Simulation summary

RhMn3Ag2 (space group Pm) by r²SCAN => volume 15.6 Å³/atom
CrTe5 (space group Cmcm) by PBEsol+DMFT => largest lasting moment of a d shell in the paramagnet 2.766 μB, largest instantaneous moment of a d shell 3.168 μB
Ba2Ag2ZrSe4S (space group Cm) by HSE => computed band gap 0.76 eV
In5GaN2As4 (space group Cm), -1% biaxial strain in the (010) plane by r²SCAN => lattice constant a 20.66 Å, lattice constant b 4.008 Å, lattice constant c 6.943 Å, density 5.953 g/cm³, mean distance to the nearest neighbour 2.319 Å, shortest distance from As to its first shell of neighbours 2.517 Å
CaPb3Ge2O8 (space group C2), +0.5% uniaxial strain along [010] by r²SCAN => volume 15.3 Å³/atom
MnHfSb2 (space group P-3m1) by r²SCAN => formation energy -0.45 eV/atom
BaCrF6 (space group Fm-3m), spins up-up-down by optPBE-vdW => net magnetic moment 0.08 μB/atom
CsKMoOF5 (space group Imm2), -1% biaxial strain in the (010) plane by r²SCAN => largest spin moment on one atom 0.896 μB, energy relative to the unstrained cell 0.602 meV/atom, mean in-plane stress, positive in tension -0.215 GPa
GaBN2 (space group R3m) by HSE => computed band gap 4.12 eV
Sn4GeSi3 (space group Cm), +1.6% biaxial strain in the (001) plane by r²SCAN => longest distance from Si to its first shell of neighbours 2.698 Å, strain normal to the (001) plane -1.139 %
InP3N4 (space group Cm) by SevenNet-0 (machine-learned potential) (remark: doubtful: it relaxed to a cell whose proportions differ from the given one's by over 8%) => bulk modulus 72 GPa
WTiSSe3 (space group C2/m), at 1 GPa by r2SCAN+D3(BJ) => lattice constant a 25.77 Å, lattice constant b 3.306 Å, lattice constant c 5.815 Å, density 6.876 g/cm³, mean distance to the nearest neighbour 2.480 Å, shortest distance from S to its first shell of neighbours 2.412 Å
TiMoCN (space group R3m) by LDA => formation energy -0.98 eV/atom
La3Al15Hf5O37 (space group Cc) by HSE => mean distance from the Hf site to its first shell of neighbours 2.087 Å
TaSnTeS2Se (space group Cm) by r2SCAN+rVV10 => density 6.012 g/cm³, mean distance to the nearest neighbour 2.554 Å, lattice constant a 12.71 Å, lattice constant b 7.366 Å, lattice constant c 9.113 Å, β of the conventional cell 132.4 °
MgCdSi2As4 (space group I-4) by r²SCAN => hole mass (harmonic mean over directions) 0.248 m_e, shear modulus (Hill average) 33.73 GPa, Young's modulus (Hill average) 86.77 GPa, elastic constant C11 105.4 GPa, elastic constant C12 48.75 GPa